[HISS + transition-state theory with a kT/h prefactor] SiO2 on Si0.5Ge0.5(001) with the in-plane lattice parameter of the Si0.5Ge0.5 fixed to that of Si, Si dangling bond (backed by two Si and one Ge, a model of the Pb1 centre) near the interface, 1.0 Å into the Si0.5Ge0.5 from interface 1, total charge 0, reaction: Si• + H2O → Si-OH + H (remark: one path at one site in one model; the bonds that change differ from those named; the released atom ends up bonded, not free; an end point may not be fully relaxed; not checked against measurements): log10 of the forward rate constant (s⁻¹) from the ZPE-corrected barrier at 125 °C = -8.2, log10 of the forward rate constant (s⁻¹) from the ZPE-corrected barrier at 400 °C = 0.6